formula  space group  system  theory  remark  result
attack of aqueous NH3 on SiH(SiH3)2–H (molecular model of Si) with Si–H bond rupture  -  adduct-free direct pathway, 1 M etchant, 3 added explicit waters  ωB97M-V/SMD//B3LYP-D4  this method missed its lab check; rough, as its top isn't a saddle  gas-phase electronic part of the Gibbs energy barrier at 25 °C 123.3 kJ/mol; continuum solvation part of the Gibbs energy barrier at 25 °C -17.1 kJ/mol; zero-point part of the Gibbs energy barrier at 25 °C 0.8 kJ/mol; thermal enthalpy part of the Gibbs energy barrier at 25 °C -4.3 kJ/mol; entropic (-TΔS) part of the Gibbs energy barrier at 25 °C 60.6 kJ/mol
aqueous-phase [Pt(C2H3N3)(OH)(H2O)2]+  -  square planar, singlet, ligand bound by 1 ring N, protonated at ring N; ligand, in any protonation state: 1,2,4-triazole  ωB97M-V/SMD//B3LYP-D4 with no outer waters  -  intrinsic atomic orbital charge on Pt 0.86 e; intrinsic atomic orbital charge on the 1,2,4-triazole ligand 0.31 e; mean intrinsic atomic orbital charge per water ligand 0.20 e; intrinsic atomic orbital charge on the hydroxide ligand -0.57 e; intrinsic atomic orbital charge on the most positive H 0.449 e
a free-standing (101) film of 6 cation layers cut from rutile (P42/mnm) TiO2  -  2×1 cell, with 2 HF taken up on each face per 50 Å² cell  PBEsol on r2SCAN+rVV10 geometries  not checked against measurements; sensitive to the arrangement of H  magnitude of the difference between its faces' vacuum levels 0.00 eV
monoclinic (P21/c) ZrO2 with Ba on 6.25% of the cation sites and Mo on 6.25% of the cation sites  -  stress-free, one quasi-random Zr28Ba2Mo2O64 cell  DFT-LDA  not checked against measurements  shortest edge of the pseudocubic cell 5.126 Å; middle edge of the pseudocubic cell 5.205 Å; longest edge of the pseudocubic cell 5.299 Å
ruthenium aluminide  Pm-3m, #221  [1-10] step on the (110) surface, single-height step on vicinal (4 4 -1) with 11.9 Å wide terraces, no reconstruction, PBEsol lowest-energy edge at midpoint chemical potentials, minimum coordination number 7 at Al, 0.5 extra Al atoms per repeat unit with respect to the bulk and terraces  RPBE on rescaled PBEsol geometries  the same calculation in r2SCAN+rVV10 missed its lab check; not converged with the slab's thickness or the k-mesh  step formation energy per period (chemical potentials midway between the pure elements' limits) 172 meV; step formation energy per length (chemical potentials midway between the pure elements' limits) 40.2 meV/Å; step formation energy per period (Ru-rich, at pure Ru's chemical potential) 486 meV; step formation energy per period (Al-rich, at pure Al's chemical potential) -143 meV
bare, unpassivated (001) surface of the monoclinic polymorph of HfO2  -  surface Hf atom (bonded to 5 O, and to S of the adsorbate; 0.8 Å below the adsorbate-free surface's top heavy atom) beside reacted EtSH (split into C2H5S (on Hf) and H (on O)), surface coverage 0.95 nm⁻²  HSE06 ΔSCF on r2SCAN+rVV10 geometries  its lab check passed, but had no case like this; the surface is metastable, as it has a lower form; its calibration, in a metal, may not carry over; other products may be lower; less sure for a transition metal in a compound  core-level Hf 4f7/2 binding energy (from the vacuum level of the adsorbate-free surface, calibrated to one measured line) 21.93 eV
TiN(001)/m-HfO2(010)/TiN(001) stack with 3.7 excess O nm⁻² and an interstitial O  -  2.3 Å deep in the electrode from interface 1, areal density 9.4×10¹³ cm⁻²  r²SCAN  one site in one model; the defect moves or rebonds away from this site  length of the O atom's shortest bond, to Ti 2.05 Å; Bader charge of the O atom -1.39 e
amorphous InGaZnO4  -  O atom (bonded to 2 In and 1 Zn; 3.59 Å from the defect) at an O vacancy holding one H (charge +1; as H on metal; the missing O was bonded to 1 In, 1 Ga and 1 Zn; nearest metals In at 1.9 Å, Ga at 2.3 Å, Zn at 2.4 Å, In at 2.8 Å and In at 3.4 Å)  LAK on r2SCAN geometries  such values missed their lab check; a learned potential made the glass  quadrupole coupling C_Q of ¹⁷O 4.55 MHz
amorphous multicomponent oxide with In, Ga and Zn cations in a mole ratio of 1:4:1  -  In atom (neighbours O at 2.11, 2.20, 2.20, 2.23, 2.24 and 2.33 Å; nearest metal Ga at 3.26 Å; 4.68 Å from the defect) at an O vacancy (charge +1; the missing O was bonded to 1 In, 2 Ga and 1 Zn; nearest metals In at 2.1 Å, Ga at 2.4 Å, Zn at 2.6 Å, Ga at 2.8 Å and Zn at 3.2 Å)  LAK on r2SCAN geometries  not checked against measurements; a learned potential made the glass; the isotropic part lacks core polarization; this form is never the stable one in HSE06  isotropic ¹¹⁵In hyperfine coupling 75.0 MHz; principal ¹¹⁵In hyperfine value (smallest in size) 75.0 MHz; principal ¹¹⁵In hyperfine value (middle in size) 75.0 MHz; principal ¹¹⁵In hyperfine value (largest in size) 76.0 MHz
C6* (ring) → C6* (chain) on CoSi2(111) (Si-terminated)  -  chain-C6: a chain of bare carbon atoms, ring-C6: a ring of bare carbon atoms  rev-vdW-DF2  this method missed its lab check  activation barrier from the adsorbed reactant 0.57 eV
tetragonal P42/nmc Hf0.5Zr0.5O2 with Ce substituting 12.5% of the cations  -  σ = 0, single SQS configuration, Hf14Zr14Ce4O64  r2SCAN+rVV10  -  effective coordination number of Ce 7.5; mean bond length of Ce 2.294 Å; effective coordination number of Hf 6.5; mean bond length of Hf 2.142 Å; effective coordination number of Zr 6.8; mean bond length of Zr 2.165 Å
conversion of *cyclo[C(CH2CH3)(O)CHCHCHCH] to *EtCp and *O on the (111) facet of Ir  -  -  rev-vdW-DF2  -  C-O distance in the transition state (breaking bond) 1.96 Å; magnitude of the transition state's imaginary frequency (rigid slab) 308 cm-1; net Bader charge on the adsorbate in the transition state -0.67 e; zero-point correction to the forward barrier -0.05 eV
amorphous multicomponent oxide with In, Ga and Zn cations in a mole ratio of 1:1:4  -  nearest metal to an H on metal at an O vacancy holding one H (charge -1; with two electrons trapped on metals)  r2SCAN ΔSCF  not checked against measurements; a learned potential made the glass; most sites may ionize in a larger cell; some sites include a lasting rearrangement of the glass; most sites are probably less stable than at charge +1  scatter (1σ) of the core-level Ga 2p binding-energy shift (over 4 sites where that is Ga) 0.23 eV; scatter (1σ) of the core-level Zn 2p binding-energy shift (over 8 sites where that is Zn) 0.22 eV
amorphous In-Ga-O with In:Ga = 1:1  -  In atom (neighbours O at 2.07, 2.10, 2.12, 2.22, 2.33 and 2.40 Å; nearest metal Ga at 2.98 Å; 5.49 Å from the defect) at an O vacancy (charge +1; the missing O was bonded to 2 In and 1 Ga; nearest metals In at 2.0 Å, In at 3.0 Å, Ga at 3.1 Å, Ga at 3.2 Å and Ga at 3.3 Å)  r²SCAN  a learned potential made the glass; this form is never the stable one in HSE06  net s spin on the atom (in its PAW sphere) 0.002 electrons; net p spin on the atom (in its PAW sphere) 0.001 electrons; net d spin on the atom (in its PAW sphere) 0.001 electrons
tantalum arsenide  I4_1md, #109  freestanding 1.21-nm-thick (100)-oriented thin film, number of atomic layers: 7, T: 300 K, transport axis: [010]  r²SCAN  not checked against measurements; magnetic here, unlike the bulk, perhaps spuriously; functionals differ widely on its moments  ballistic conductance per width (Fermi level shifted by -0.2 eV) 3.70 G₀/nm; ballistic conductance per width (Fermi level shifted by -0.1 eV) 3.55 G₀/nm; ballistic conductance per width (Fermi level shifted by +0.1 eV) 2.36 G₀/nm; ballistic conductance per width (Fermi level shifted by +0.2 eV) 2.65 G₀/nm
Y-doped polar orthorhombic ZrO2 (Pca2₁) with Y on 6.25% of cation sites and charge-compensating vacancies on 1.56% of O sites  -  (111)-oriented film at +2% epitaxial strain, biaxial, one Zr30Y2O63 special quasirandom structure, uniform switching through the Pbcm phase, oxygen ions passing through the cation planes  r2SCAN+rVV10  -  mean travel of the anions relative to the cations 0.781 Å; effective charge of an anion over its travel -2.01 e
amorphous Ga-Zn oxide (Ga:Zn = 1:5)  -  Zn atom (bonded to 4 O; 2.44 Å from the defect) at interstitial H (charge +1; as a hydroxyl; nearest metals Zn at 2.4 Å, Zn at 2.5 Å, Zn at 2.5 Å, Zn at 2.6 Å and Zn at 2.6 Å)  LAK on r2SCAN geometries  such values missed their lab check; a learned potential made the glass  quadrupole coupling C_Q of ⁶⁷Zn -18.6 MHz
HCOOH adsorbed on Si(110)-(1×1)-H with monolayer H termination of the top Si atoms  -  molecularly adsorbed at 0.80 per nm²  r2SCAN+rVV10  at best metastable, as a reacted form is lower in r2SCAN+rVV10  net Bader charge on the adsorbate -0.02 e; vacuum level shift on adsorption -0.05 eV
hydroxyl-terminated beta-Ga2O3 (010) surface carrying 5.8 OH/nm² at terminal sites and 5.8 OH/nm² at bridging sites  -  surface O atom (bonded to H and Ga, and to Hf of the adsorbate; 0.3 Å below the adsorbate-free surface's top heavy atom; one of 2 alike) beside the adsorbed product of the step O-H* + HfCl4 → O-HfCl3* + HCl, surface coverage 0.73 nm⁻²  r2SCAN on r2SCAN+rVV10 geometries  the product may have lower forms  Bader charge of O (ground state) -1.33 e; Bader charge of O (with the core hole, counting its charge) -0.82 e
hexagonal close-packed ruthenium metal  -  diffusion of Ru-site W via Ru vacancies, path: the lowest for long-range travel  GGA-PBEsol  -  migration barrier 2.45 eV
addition channel of the gas-phase WOF4 + H2O reaction leading to W(OH)2F4  -  -  ωB97M-V//ωB97X-D3(BJ) (ωB97X-V for some structures)  -  Eckart tunneling factor at the highest transition state (100 °C) 5.4; Eckart tunneling factor at the highest transition state (200 °C) 2.6; Eckart tunneling factor at the highest transition state (300 °C) 1.9; Eckart tunneling factor at the highest transition state (400 °C) 1.6
Mo/Si-terminated A15 Mo3Si(100) with 8.4 O atoms per nm², deposited at random and annealed  -  average of 2 samples, 95 Å² surface supercell  LAK + Boltzmann transport  the same calculation in r2SCAN missed its lab check on pure metals  diffuseness 1 - p of electron scattering (share of drift momentum lost, 0 if specular) 0.681; added resistivity times thickness per surface of a thick film (averaged over current directions) 13.71 μΩ cm nm; added resistivity times thickness per surface of a thick film (current along the less resistive of two perpendicular surface axes) 12.84 μΩ cm nm; added resistivity times thickness per surface of a thick film (current along the more resistive of two perpendicular surface axes) 14.60 μΩ cm nm
TiN(100) (clean surface)  -  MoOCl4 adsorbed on a full inhibitor layer of acetic acid (bound by AcOH → C2H3O2* + ½ H2; 5.6 per nm²), 1.78 nm² periodic slab model  transition-state theory on r2SCAN+rVV10  not checked against measurements; each molecule is taken to wait as the bound ion; the adsorbed precursor is ionized, so this holds only at about one per cell; with estimated vibrations  Arrhenius activation energy of molecular desorption (400 °C) 2.10 eV; log10 of the prefactor of molecular desorption in s⁻¹ (400 °C) 16.6; log10 of the rate constant of molecular desorption in s⁻¹ (250 °C) -3.7; log10 of the rate constant of molecular desorption in s⁻¹ (400 °C) 0.9; log10 of the rate constant of molecular desorption in s⁻¹ (550 °C) 3.7
a-SiO2  -  reaction Si-O + H2 → Si-H + H-O of one molecule with one Si-O bond, transition state for one 1.65 Å Si–O bond chosen for a low TS energy, attacked Si bonded to 4 O, leaving O bonded to 2 Si with a bond angle of 157°  r2SCAN+rVV10  a learned potential made the glass  Bader charge of the attacked Si 3.21 e; Bader charge of the leaving O -1.52 e; Bader charge of the molecule's attacking H -0.48 e; Bader charge of the transferred H 0.42 e